DFT results

According to PBEsol, LaYInAl in F-43m has an elastic constant C44 of 53.51 GPa and a Poisson's ratio (Hill average) of 0.290. According to r²SCAN, CdAlBiSe in R3m has an elastic constant C44 of 17.80 GPa, a Poisson's ratio (Hill average) of 0.305, a longitudinal speed of sound in a polycrystal of 3.579 km/s, a transverse speed of sound in a polycrystal of 1.894 km/s and an elastic Debye temperature of 201.9 K. According to MACE-MPA-0 (machine-learned potential), Ag2CuRu in P4mm has an elastic constant C44 of 57.14 GPa, a Poisson's ratio (Hill average) of 0.346, a longitudinal speed of sound in a polycrystal of 4.109 km/s, a transverse speed of sound in a polycrystal of 1.994 km/s and an elastic Debye temperature of 268.4 K. At the PBEsol level, LiYC in F-43m shows an elastic constant C44 of 24.77 GPa, a Poisson's ratio (Hill average) of 0.304, a longitudinal speed of sound in a polycrystal of 6.143 km/s, a transverse speed of sound in a polycrystal of 3.257 km/s and an elastic Debye temperature of 440.5 K. According to PET-OMat-S (machine-learned potential), NiPt2Pd in P4/mmm has an elastic constant C44 of 89.53 GPa, a Poisson's ratio (Hill average) of 0.352, a longitudinal speed of sound in a polycrystal of 4.315 km/s, a transverse speed of sound in a polycrystal of 2.061 km/s and an elastic Debye temperature of 283.9 K. According to MACE-MPA-0 (machine-learned potential), NaAlTe2 in R-3m has an elastic constant C44 of 15.94 GPa, a Poisson's ratio (Hill average) of 0.235, a longitudinal speed of sound in a polycrystal of 3.454 km/s, a transverse speed of sound in a polycrystal of 2.033 km/s and an elastic Debye temperature of 223.2 K. At the rVV10 level, GePTe3 in R-3 shows an elastic constant C44 of 8.76 GPa and a Poisson's ratio (Hill average) of 0.254. At the PET-MAD-S 1.6 (machine-learned potential) level, LaPdGa2Si in I4mm shows an elastic constant C44 of 51.67 GPa, a Poisson's ratio (Hill average) of 0.282, a longitudinal speed of sound in a polycrystal of 4.452 km/s, a transverse speed of sound in a polycrystal of 2.451 km/s and an elastic Debye temperature of 303.3 K. At the PET-OMat-S (machine-learned potential) level, Sc3S2 in R-3m shows an elastic constant C44 of 50.03 GPa, a Poisson's ratio (Hill average) of 0.274, a longitudinal speed of sound in a polycrystal of 6.480 km/s, a transverse speed of sound in a polycrystal of 3.619 km/s and an elastic Debye temperature of 444.5 K. According to PBEsol, FePdNi4 in F-43m has an elastic constant C44 of 106.4 GPa, a largest spin moment on one atom of 3.093 μB, a Poisson's ratio (Hill average) of 0.298, a longitudinal speed of sound in a polycrystal of 5.919 km/s, a transverse speed of sound in a polycrystal of 3.175 km/s and an elastic Debye temperature of 467.2 K. According to PET-OMAD-S+D3(BJ) (machine-learned potential), Li2HfBr6 in P-31m has an elastic constant C44 of 7.06 GPa and a Poisson's ratio (Hill average) of 0.231. At the PET-OMAD-S+D3(BJ) (machine-learned potential) level, CaAsS3 in R-3 shows an elastic constant C44 of 14.92 GPa, a highest zone-centre vibration of the computed cell of 422.9 cm⁻¹ and a Poisson's ratio (Hill average) of 0.260. At the SevenNet-0+D3(BJ) (machine-learned potential) level, Cd2HgBe2Te5 in R3m shows an elastic constant C44 of 6.35 GPa, a Poisson's ratio (Hill average) of 0.400, a longitudinal speed of sound in a polycrystal of 3.091 km/s, a transverse speed of sound in a polycrystal of 1.261 km/s and an elastic Debye temperature of 138.4 K. At the PET-OMat-S (machine-learned potential) level, ZrTiSi in P4/nmm shows an elastic constant C44 of 67.44 GPa and a Poisson's ratio (Hill average) of 0.306. At the SevenNet-0 (machine-learned potential) level, PdNi4AlP in P4/mmm shows an elastic constant C44 of 56.73 GPa, a Poisson's ratio (Hill average) of 0.369, a longitudinal speed of sound in a polycrystal of 5.690 km/s, a transverse speed of sound in a polycrystal of 2.591 km/s and an elastic Debye temperature of 377.9 K. According to LDA, In2SbP in P-4m2 has an elastic constant C44 of 32.13 GPa, a Poisson's ratio (Hill average) of 0.304, a Vickers hardness (empirical estimate) of 3.821 GPa, a longitudinal speed of sound in a polycrystal of 4.053 km/s, a transverse speed of sound in a polycrystal of 2.151 km/s and an elastic Debye temperature of 232.9 K. At the PET-MAD-S 1.6 (machine-learned potential) level, BAl4As4Sb in I-4m2 shows an elastic constant C44 of 55.42 GPa, a Poisson's ratio (Hill average) of 0.248, a Vickers hardness (empirical estimate) of 6.510 GPa, a longitudinal speed of sound in a polycrystal of 5.638 km/s, a transverse speed of sound in a polycrystal of 3.264 km/s and an elastic Debye temperature of 384.0 K. At the MACE-MPA-0 (machine-learned potential) level, Sr3Sc4O9 in R-3 shows an elastic constant C44 of 48.12 GPa, a Poisson's ratio (Hill average) of 0.278, a longitudinal speed of sound in a polycrystal of 7.101 km/s, a transverse speed of sound in a polycrystal of 3.936 km/s and an elastic Debye temperature of 540.6 K. According to PBEsol, Mn3CdN in Pm-3m (remark: not the ground state) has an elastic constant C44 of 116.4 GPa, a largest spin moment on one atom of 1.353 μB, a Poisson's ratio (Hill average) of 0.262, a longitudinal speed of sound in a polycrystal of 6.434 km/s, a transverse speed of sound in a polycrystal of 3.656 km/s and an elastic Debye temperature of 541.2 K. According to MACE-MPA-0 (machine-learned potential), TaW6 in R-3m has an elastic constant C44 of 154.0 GPa, a Poisson's ratio (Hill average) of 0.326, a longitudinal speed of sound in a polycrystal of 5.394 km/s, a transverse speed of sound in a polycrystal of 2.743 km/s and an elastic Debye temperature of 360.9 K. According to MACE-MPA-0+D3(BJ) (machine-learned potential), CsLiCdS2 in I-4m2 has an elastic constant C44 of 13.52 GPa, a Poisson's ratio (Hill average) of 0.237, a longitudinal speed of sound in a polycrystal of 3.233 km/s, a transverse speed of sound in a polycrystal of 1.898 km/s and an elastic Debye temperature of 213.7 K. At the PET-OMat-S (machine-learned potential) level, In4Ga3P3As4 in R3m shows an elastic constant C44 of 27.62 GPa, a Poisson's ratio (Hill average) of 0.269, a Vickers hardness (empirical estimate) of 4.633 GPa, a longitudinal speed of sound in a polycrystal of 4.460 km/s, a transverse speed of sound in a polycrystal of 2.508 km/s and an elastic Debye temperature of 281.2 K. At the HSE06 level, AgZnIn in F-43m shows an elastic constant C44 of 9.60 GPa, a Poisson's ratio (Hill average) of 0.439, a longitudinal speed of sound in a polycrystal of 3.036 km/s, a transverse speed of sound in a polycrystal of 1.005 km/s and an elastic Debye temperature of 122.4 K. According to PET-MAD-S 1.6+D3(BJ) (machine-learned potential), K2GaH5 in P4/mmm has an elastic constant C44 of 19.03 GPa, a Poisson's ratio (Hill average) of 0.216, a longitudinal speed of sound in a polycrystal of 4.193 km/s, a transverse speed of sound in a polycrystal of 2.523 km/s and an elastic Debye temperature of 335.8 K. At the PET-MAD-S 1.6 (machine-learned potential) level, CaPdAgZn in R3m shows an elastic constant C44 of 19.54 GPa, a Poisson's ratio (Hill average) of 0.293, a longitudinal speed of sound in a polycrystal of 3.679 km/s, a transverse speed of sound in a polycrystal of 1.990 km/s and an elastic Debye temperature of 240.8 K. At the MACE-MPA-0 (machine-learned potential) level, SrLa2HfO6 in R3 shows an elastic constant C44 of 45.64 GPa, a Poisson's ratio (Hill average) of 0.306, a longitudinal speed of sound in a polycrystal of 5.107 km/s, a transverse speed of sound in a polycrystal of 2.699 km/s and an elastic Debye temperature of 354.4 K. At the PET-OMat-S (machine-learned potential) level, ScPt6Zn in P4/mmm shows an elastic constant C44 of 97.87 GPa, a Poisson's ratio (Hill average) of 0.343, a longitudinal speed of sound in a polycrystal of 4.142 km/s, a transverse speed of sound in a polycrystal of 2.024 km/s and an elastic Debye temperature of 270.9 K. According to PET-OMat-S (machine-learned potential), Ga3AlN3P in R3m has an elastic constant C44 of 70.23 GPa, a Poisson's ratio (Hill average) of 0.247, a Vickers hardness (empirical estimate) of 12.12 GPa, a longitudinal speed of sound in a polycrystal of 7.106 km/s, a transverse speed of sound in a polycrystal of 4.121 km/s and an elastic Debye temperature of 570.8 K. At the SevenNet-l3i5 (machine-learned potential) level, SrZn2Pd3 in P6/mmm shows an elastic constant C44 of 36.35 GPa, a highest zone-centre vibration of the computed cell of 246.9 cm⁻¹, a Poisson's ratio (Hill average) of 0.332, a longitudinal speed of sound in a polycrystal of 4.266 km/s, a transverse speed of sound in a polycrystal of 2.138 km/s and an elastic Debye temperature of 268.3 K. At the PET-MAD-S 1.6 (machine-learned potential) level, TiZr2Al in I4/mmm shows an elastic constant C44 of 57.81 GPa, a Poisson's ratio (Hill average) of 0.292, a longitudinal speed of sound in a polycrystal of 5.302 km/s, a transverse speed of sound in a polycrystal of 2.876 km/s and an elastic Debye temperature of 353.8 K. At the GFN1-xTB (tight binding) level, Ga5PAs3Sb in R3m shows an elastic constant C44 of 22.78 GPa, a Poisson's ratio (Hill average) of 0.323, a Vickers hardness (empirical estimate) of 3.516 GPa, a longitudinal speed of sound in a polycrystal of 4.266 km/s, a transverse speed of sound in a polycrystal of 2.183 km/s and an elastic Debye temperature of 250.1 K. According to PET-MAD-S 1.6 (machine-learned potential), CaAuAs in P-6m2 has an elastic constant C44 of 18.11 GPa, a Poisson's ratio (Hill average) of 0.307, a longitudinal speed of sound in a polycrystal of 3.501 km/s, a transverse speed of sound in a polycrystal of 1.848 km/s and an elastic Debye temperature of 217.0 K.